According to LAK on r2SCAN geometries, an O atom (bonded to 3 In and 1 Ga; 2.60 Å from the defect) at an O vacancy holding one H (charge +1; as H on metal; the missing O was bonded to 4 In; nearest metals In at 2.0 Å, In at 2.3 Å, In at 2.4 Å, In at 2.5 Å and In at 3.3 Å) in amorphous In-Ga oxide (In:Ga = 2:1) (remark: such values missed their lab check; a learned potential made the glass; includes a lasting rearrangement of the glass) has a C_Q(¹⁷O) of -2.53 MHz.

At the HSE06 on r2SCAN geometries level, an O atom (neighbours In at 2.05 Å (which has 4 O), Zn at 2.08 Å (5 O), In at 2.20 Å (6 O), In at 2.26 Å (6 O); 1.77 Å from the defect) at an O vacancy (charge +2; the missing O was bonded to 4 In; nearest metals In at 2.0 Å, In at 2.2 Å, In at 2.3 Å, In at 2.3 Å and Ga at 3.4 Å) in amorphous 10:1:1 indium-gallium-zinc oxide (remark: such values missed their lab check; a learned potential made the glass) shows a C_Q(¹⁷O) of -2.58 MHz and an asymmetry parameter η of the electric field gradient tensor of 0.65.

At the HSE06 on r2SCAN geometries level, an O atom (bonded to 3 In and 1 Ga; 3.27 Å from the defect) at an O vacancy (charge +2; the missing O was bonded to 1 In and 2 Ga; nearest metals In at 2.4 Å, Ga at 2.5 Å, Ga at 2.6 Å, Ga at 2.8 Å and Ga at 3.2 Å) in indium gallium oxide (amorphous, 1 In per 2 Ga) (remark: such values missed their lab check; a learned potential made the glass; includes a lasting rearrangement of the glass) shows a C_Q(¹⁷O) of -1.31 MHz.

At the DFT-r2SCAN level, an O atom (bonded to 4 In at 2.10 to 2.53 Å) in amorphous form of In2O3 (defect-free, quenched sample 6) (remark: such values missed their lab check; a learned potential made the glass) shows a C_Q(¹⁷O) of 1.29 MHz and an asymmetry parameter η of the electric field gradient tensor of 0.68.